Simulation summary

We ran r2SCAN on rubidium indium diselenide (RbInSe2) in I4/mcm and found that its magnetic moment is 0.00 μB per atom.
We ran optB86b-vdW on platinum telluride (Pt2Te3) in P-3m1 and found that its magnetic moment is 0.00 μB per atom.